compound; symmetry; functional; formation energy per atom [eV atom⁻¹]
NbVO4; I41md; r2SCAN+U; -2.83
1T-Li2MnO2; -; r2SCAN+rVV10; -1.96